First-principles data

monoclinic ZrO2 (P21/c, no. 14), Rh_Zr defect, charge +1, spin 1, about C1 symmetry, nucleus: Zr with 7 O at 2.03 to 2.32 Å, 3.45 Å from the atom with the most spin by r2SCAN on HSE06 geometries (remark: not checked against measurements) → quadrupole interaction constant eQV_zz/h for zirconium-91 -19.9 MHz